Compound  Space group  System  measured  Theory  Remark  E_surf [J m-2]
B27-BTi (001) surface  -  4.5 Å slab  -  revPBE  doubtful: it includes the strain energy of another functional's geometry  3.1
AuP₂Tl (112̄0) surface  R3m  8.1 Å slab  -  PBE+D3  doubtful: it includes the strain energy of another functional's geometry  0.6
ordered Mg₀.₅Zn₀.₅O (101̄0) surface  R3̄m  5.2 Å slab  -  SevenNet-l3i5 (machine-learned potential)  -  1.4
MgO  Fm-3m  (001) surface, 8.3 Å film  surface energy = 1.2 J/m² (rock-salt, (001) face)  r²SCAN  -  1.1